First-principles data

Formula; Symmetry; Case; Method; Result
tetragonal intermetallic MgTiPd; P4/nmm, tetragonal; Nb incorporated on the Ti sublattice, 1 out of 8; r2SCAN+D3(BJ); ΔE_sub 0.39 eV
V2RhPd2; I4/mmm; (110) surface, 5.7 Å film; DFT-r2SCAN; electron work function 4.66 eV
(11-20) hexagonal intermetallic MnFe2Ni surface; P-6m2, hexagonal; thickness t = 6.1 Å; PET-OMat-S (machine-learned potential); γ_surf 2.63 J/m2
Ir2CoAl3; P4/mmm; neutral Co vacancy, 24-atom cell; PBEsol+DMFT; "maximum long-time d-shell magnetic moment in the paramagnetic phase 0.263 μ_B; instantaneous d-shell moment (maximum over sites) 1.357 μ_B"